Computed values

hydrolytic ring opening of the silicon nitride model cluster Si(NH2)2NH(SiH2NH)2 at the Si–N bond of Si(NH2)2-NH with H3PO4 assistance in aqueous solution, 3 additional explicit H₂O, etchant at 1 mol L⁻¹, associative reaction path by PBE0-D3(BJ)/SMD//B3LYP-D4 (remark: this method missed its lab check) => G_rel of the 4th TS (H transfer, 25 °C, zero at separated reactants) -26.9 kJ mol⁻¹, free energy ΔG of the fourth reaction intermediate referenced to infinitely separated reactants (adduct, 25 °C) -37.3 kJ mol⁻¹, free energy of TS5 (Si-N bond breaking) at 25 °C with respect to the separated reactants -22.7 kJ mol⁻¹, Gibbs free energy of the product complex relative to the separated reactants at 25 °C -86.5 kJ mol⁻¹
Cd-substituted wurtzite ZnS (25% cation-site substitution), zero stress, one Zn36Cd12S48 special quasirandom structure (SQS) by LDA (remark: not checked against measurements) => low-frequency dielectric constant for E ⊥ c, clamped cell 8.79, static dielectric tensor component ε33 at fixed strain 9.31, high-frequency relative permittivity ε∞ perpendicular to c 6.18, ε∞,∥ 6.30
fluorosilicate glass (SiOF) with 7% F (modelled as Si36F8O68), reaction Si-O + HCl → Si-Cl + H-O of one molecule with one Si-O bond, at one 1.62 Å bond picked for a low transition state, with the attacked Si bonded to 4 O, and the leaving O to 2 Si at an angle of 131° to the bond by transition-state theory on r2SCAN+rVV10 (remark: not checked against measurements; the glass is a bond-switching model; rough, as the saddle's unstable mode wasn't resolved; leaves out any barrier to the bond's final parting; a higher saddle may lie on the way; no tunnelling or back reaction) => base-10 logarithm of the ZPE-inclusive rate prefactor in s⁻¹ at 25 °C 11.3, log10 of the rate constant in s⁻¹ from the pre-reaction complex at 400 °C 2.5, log10 of the reaction rate per bond in s⁻¹ at 400 °C, in equilibrium with the gas at 1 bar -1.8, base-10 logarithm of the ZPE-inclusive rate prefactor in s⁻¹ at 400 °C 11.4, log10 of the rate constant in s⁻¹ from the pre-reaction complex at 900 °C 6.3, log10 of the reaction rate per bond in s⁻¹ at 900 °C, in equilibrium with the gas at 1 bar 1.2
amorphous SiO2 with 4.1 OH per nm², etch step (*O)3SiF + COF2(g) → (*O)2SiF2 + *OCOF (COF2 breaking the Si-O back bond), at the Si that starts bonded to F at 1.58, O at 1.60, O at 1.61 and O at 1.63 Å, whose 1.63 Å bond breaks, 1.45 nm² cell by rev-vdW-DF2//r2SCAN+rVV10 (remark: r2SCAN+rVV10 missed its lab check on barriers; one patch of a glass that a learned potential made; one site of one small amorphous model; the reference surface relaxed to a lower form; the surface is metastable, as it has a lower form) => forward barrier from the adsorbed state 1.76 eV, energy of the transition state with respect to the infinitely separated reactants 1.35 eV, backward activation energy Ea,b 2.98 eV, overall energy barrier (largest rise from any state to a later one) 1.76 eV
N vacancy near the interface of Si3N4 on the polar faces of Al0.25Ga0.75N, in Al0.25Ga0.75N, 3.3 Å from interface 2 (Al0.25Ga0.75N (000-1), N face, against Si3N4), 1 Al + 3 Ga neighbours by r2SCAN (remark: one site in one model; not converged with the cell's size; the same calculation in HSE06 missed its lab check) => Hubbard U of the defect level, U_eff, with q = +2 as the middle charge state -0.14 eV
Lu3Ir2Ge3 (Cmcm), r2SCAN structure, axes a < b < c by PBEsol + Boltzmann transport with a constant mean free path (remark: the same calculation in r2SCAN missed its lab check; the mean Hall coefficient's sign depends on the scattering that is assumed; so anisotropic that a polycrystal's value can lie far from the mean) => ordinary RH (B ∥ a, B → 0, 295 K) -8.27 ×10⁻¹⁰ m³/C, ordinary RH (B ∥ b, B → 0, 295 K) 0.839 ×10⁻¹⁰ m³/C, RH (ordinary, B → 0, B ∥ c, T = 295 K, negative if electron-like) 1.67 ×10⁻¹⁰ m³/C, direction-averaged initial slope dρ_H/dB of the ordinary Hall resistivity at 295 K (negative if electron-like) -1.92 ×10⁻¹⁰ m³/C
hydroxylated m-HfO2(-111) with terminal and bridging OH coverages of 2.3 and 2.3 nm⁻², C atom (in C3H7Cl2Si; bonded to 2 H, C and Si) of reacted Si(nPr)Cl3 (split into C3H7Cl2Si (on Hf and O) and Cl (on Hf)), θ = 0.76 nm⁻² by PBEsol ΔSCF on r2SCAN+rVV10 geometries (remark: its lab check passed, but had no case like this; other products may be lower) => C 1s core-electron binding energy (CEBE) from the adsorbate-free substrate's vacuum level on a scale anchored to one measured line 289.37 eV
β-trisilicon tetranitride, pair made of the H interstitial and a P atom occupying a Si lattice site, total spin moment of 0 μB in the +2 charge state and 1 μB in the +1 charge state, with a metastable structure in the +1 charge state by HSE06 + one-dimensional multiphonon theory (remark: one charge is never the lowest (negative U); the pair isn't bound at some charges; from an extrapolated curve; near or past the s-wave limit, so it only shows fast capture; such values missed their lab check badly, and real capture can be far faster) => direct NMP electron capture cross section, 300 K, charge state +2 9.3e-13 cm², direct NMP electron capture cross section, 150 K, charge state +2 1.6e-12 cm², direct NMP electron capture cross section, 450 K, charge state +2 7.7e-13 cm², direct multiphonon electron capture coefficient at room temperature for the defect in charge state +2 1.3e-05 cm³/s, activation energy of the electron capture cross-section near 300 K, charge state +2 -0.02 eV
W on Ta's site in amorphous Ta36Si14N50, mean over sites by r2SCAN (remark: not checked against measurements; a learned potential made the glass; only 1 site gave a value; sites were chosen for an easy hop of the host's atom) => ΔE‡ for the hop into a neighboring Ta vacancy 1.71 eV
lanthanum-doped Hf0.5Zr0.5O2, antipolar orthorhombic phase (Pbca), 6.25% of cation sites doped, 1.56% of oxygen sites vacant as compensation, -3% biaxial strain relative to the polar phase's (001) plane, lowest-energy orientation for this phase, one Hf15Zr15La2O63 SQS cell by HSE06 on r2SCAN+rVV10 geometries (remark: not checked against measurements) => HOMO offset relative to the polar Pca2_1 film, with levels aligned at the anions -0.09 eV, conduction band minimum relative to that of the polar Pca21 film (aligned at the anions) -0.20 eV
CF2O adsorbed on the Rh (211) facet by optB88-vdW//rev-vdW-DF2 (remark: the same calculation in rev-vdW-DF2 missed its lab check on binding energies; some starts fell apart, so it may be short-lived) => ΔG of adsorption at 200 °C and a pressure of 10 Pa, harmonic adsorbate model 0.37 eV, ΔG of adsorption at 300 °C and a pressure of 10 Pa, harmonic adsorbate model 0.63 eV, ΔG of adsorption at 400 °C and a pressure of 10 Pa, harmonic adsorbate model 0.89 eV
polar orthorhombic (Pca21) ZrO2 with Nb on 12.5% of the cation sites and compensating vacancies on 3.12% of the cation sites, stress-free, one quasi-random Zr27Nb4O64 cell by r2SCAN+rVV10 => average clamped static dielectric constant 27.5, static dielectric tensor component ε11 at fixed strain, with 1 along the long axis a 23.1, εb at fixed strain (static) 27.8, ε33^S (static, polar axis c) 31.7
gas-phase reaction Al(NEtMe)3 + H2S → Al(NEtMe)2(SH) + HNEtMe by ωB97M-V//PBE0-D3(BJ) (remark: not checked against measurements; the reactants first form a complex; the barrier from the reactants' complex may be much higher) => one-step activation enthalpy at 298 K relative to the separated reactants -12.8 kJ mol⁻¹, single-step activation free energy from separated reactants at 298 K and 1 bar 34 kJ mol⁻¹, single-step activation free energy from separated reactants at 500 K and 1 bar 68 kJ mol⁻¹, single-step activation free energy from separated reactants at 700 K and 1 bar 101 kJ mol⁻¹
tetragonal (P42/nmc) ZrO2 with Al on 6.25% of the cation sites and Ta on 6.25% of the cation sites, clamped to the polar phase's (001) plane at +2% biaxial strain, in its own lowest orientation, one quasi-random Zr28Al2Ta2O64 cell by r2SCAN (remark: not checked against measurements; the tetragonal cell is distorted, and is tetragonal only on average) => orientationally averaged ε∞ 4.84
rutile TiO2 with 1 Al for Ti and 1 interstitial H in 8 formula units, lowest arrangement found, (101) film clamped to the lattice of MoO2, space group P1, the ideal rutile cell's axes by r2SCAN+rVV10 (remark: not checked against measurements; for one orientation of the dopants; the cell is polar, so this may be a frozen ferroelectric's response; undoped rutile TiO2 comes out much too soft; includes local shifts around the defects) => ionic polarisation (point-charge model, formal valences) 22.6 μC/cm²
the reaction Ni(Me-amd)* + H* → Ni* + HMe-amd* on Ni(111), HMe-amd: N,N'-dimethylacetamidine, Me-amd: N,N'-dimethylacetamidinate by harmonic transition-state theory on r2SCAN+rVV10//rev-vdW-DF2 (remark: the same calculation in rev-vdW-DF2 missed its lab check on barriers) => base-10 logarithm of the per-site forward rate constant in s⁻¹ at 200 °C and unit coverages -0.4, base-10 logarithm of the per-site forward rate constant in s⁻¹ at 300 °C and unit coverages 2.1, base-10 logarithm of the per-site forward rate constant in s⁻¹ at 400 °C and unit coverages 3.9, log10 kb (s⁻¹ per site, unit coverages) at 300 °C 9.4
Fe in place of Ti paired with a vacancy of O at the 180° domain wall on (100) in tetragonal BaTiO3, with a and b clamped to SrTiO3, charge +1, defect at (0.5, 0.5, 0.5) and (0.5, 0.5, 0) of the non-polar parent's cell, one defect per 65 Å² of wall by HSE06 on r2SCAN+rVV10 geometries (remark: not checked against measurements; the defect partly reverses its neighbours; uncorrected for its images' field, which can attract the wall) => binding energy between defect and domain wall, Eb > 0 for attraction 0.023 eV, absolute energy difference between the two domains 0.035 eV
Mn + Lu system (two neutral atoms in free space), lowest state found, head-on (180° c.m. scattering), c.m. energies by scalar-relativistic Hartree-Fock (remark: not checked against measurements) => minimum interatomic separation R_min in a collision at 3 eV 2.095 angstrom, minimum interatomic separation R_min in a collision at 10 eV 1.681 angstrom, minimum interatomic separation R_min in a collision at 30 eV 1.353 angstrom, minimum interatomic separation R_min in a collision at 100 eV 1.055 angstrom, minimum interatomic separation R_min in a collision at 300 eV 0.835 angstrom, minimum interatomic separation R_min in a collision at 1000 eV 0.625 angstrom
amorphous multicomponent oxide with In, Ga and Zn cations in a mole ratio of 4:2:3, O atom (bonded to 4 In; 2.52 Å from the defect) at interstitial H (charge -1; as H on metal; nearest metals In at 1.9 Å, In at 1.9 Å, Ga at 2.8 Å, Ga at 2.9 Å and In at 3.2 Å) by r2SCAN (remark: such values missed their lab check; a learned potential made the glass; usually not the lowest form at this charge) => oxygen-17 quadrupolar coupling C_Q -1.86 MHz, quadrupolar asymmetry parameter ηQ 0.33
insertion reaction PtCl2(CO)2 + SiH2 → Pt(SiH2Cl)Cl(CO)2 in the gas phase by PW6B95-D3(BJ)//ωB97X-D3(BJ) (remark: the same calculation in ωB97M-V missed its lab check on transition metals' reaction enthalpies) => 298 K reaction enthalpy -352.0 kJ mol⁻¹
InGaZnO4 in the amorphous phase, O atom (bonded to 1 In and 2 Ga at 1.86 to 2.16 Å), no defects, quench #6 by r2SCAN with semicore states (remark: such values missed their lab check; a learned potential made the glass) => oxygen-17 quadrupolar coupling C_Q 5.73 MHz
first transition state in the aqueous cleavage of the B-F bond of [B(OH)2F-F]⁻ by water (helped by HF), 3 further explicit waters, etchant at 1 mol/L, dissociative path; at this point: B-F breaks and H transfer by B3LYP-D4/C-PCM => r(B–F_leaving) 2.004 angstrom, magnitude of the imaginary frequency ν‡ 244 cm^-1
[MoO2(H2PO4)2(H2O)2] in water, distorted octahedral, singlet, ligand bound by 2 phosphoryl O, protonated at phosphoryl O ×4; ligand, in any protonation state: phosphate by ωB97M-V/SMD//B3LYP-D4 with no outer waters => lowest Wiberg bond order from Mo to the ligand's phosphoryl O 0.56, highest Wiberg bond order from Mo to the ligand's phosphoryl O 0.58, WBI_min(Mo–O_oxo) 1.82, Mo–O(oxo) Wiberg bond order (max.) 1.84, min. Mo–O(aqua) Wiberg bond order (WBO) 0.15, maximum Mo–OH₂ Wiberg bond index 0.22
regular Si-Si bond with added H near the interface of nitrided SiO2 on Si(001), Si side of interface 1, d = 1.2 Å by TASK (remark: one site in one model; shallow levels aren't counted) => stable charge state at the Si VBM 1 e, thermodynamically stable charge state for EF at the Si CBM -1 e